DFT results

Y₃Mg₃Au₂Ga (P6̄2m) was studied in DFT (r2SCAN), where its partial DOS of Y 4d states at EF per eV and Y atom equals 1.05, its partial DOS of Au 5d states at EF per eV and Au atom equals 0.060, its partial DOS of Ga 4s states at EF per eV and Ga atom equals 0.015 and its partial DOS of Ga 4p states at EF per eV and Ga atom equals 0.78.
Ca2CoNbO6 (P21/m) was studied in r2SCAN+U, where its heat of formation equals -2.77 eV per atom.
InRhI₆ (C2) was studied in r2SCAN+rVV10, where its mean energy of the filled iodine 5p states measured from the valence band edge equals -2.01 eV.
HfNb₃Zn₈ (P3m1) was studied in DFT (r2SCAN), where its electronic DOS at the Fermi energy equals 0.49 per eV per atom.
Sr₂AgCl₆ (P2₁/c) was studied in r2SCAN+rVV10 shifted to the HSE06 gap, where its long-wavelength refractive index equals 1.98, its high-frequency dielectric constant equals 3.93, its refractive index at 589 nm equals 2.08, its birefringence in the long-wavelength limit equals 0.243, its birefringence at a wavelength of 589 nm equals 0.331 and its lowest photon energy with direct absorption coefficient α_dir ≥ 1 μm⁻¹ equals 1.66 eV.
Within DFT (r2SCAN), Ba₂NiPt₃Sn₄ (P4̄m2) is found to have an imaginary part of the dielectric constant due to interband transitions at 0.5 eV of 54, an imaginary part of the dielectric constant due to interband transitions at 0.75 eV of 59, an imaginary part of the dielectric constant due to interband transitions at 1 eV of 32, an imaginary part of the dielectric constant due to interband transitions at 1.25 eV of 24, an imaginary part of the dielectric constant due to interband transitions at 1.5 eV of 21 and an imaginary part of the dielectric constant due to interband transitions at 2 eV of 12.
Within r2SCAN+rVV10, U2O3Cl4 (C2/m) is found to have an electron effective mass of 7.70 m0.
Within DFT (r2SCAN), ScRuB₄ (Pbam) is found to have an electronic DOS at the Fermi energy of 0.16 per eV per atom.
Within DFT (r2SCAN), Ti2NbIr (Ama2) (remark: metallic, and in good metals electrons carry most of the heat) is found to have an electronic thermal conductivity from the Wiedemann–Franz law at 300 K of 8.5 W/(m·K), a bulk modulus divided by modulus of rigidity of 2.70, a speed of longitudinal sound waves of 5.47 km s⁻¹, a transverse sound velocity of 2.72 km s⁻¹, a Debye sound velocity vD of 3.06 km s⁻¹, a TD of 361 K and a κL,min of 0.95 W/(m·K).
HfMnB₄ (P6/mmm) was studied in DFT (r2SCAN), where its color coordinate L* equals 77, its CIE 1976 a* coordinate equals -3, its CIE b* equals 5 and its CIE 1976 a,b chroma equals 6.
LaTaN₂ (R3̄m) was studied in hybrid DFT (HSE06), where its calculated E_gap with SO coupling equals 0.00 eV.
Within r2SCAN+rVV10, RbAuNpTe3 (Cmcm) is found to have an absolute value of the spin moment μS at the Np site (SOC included) of 3.18 Bohr magnetons.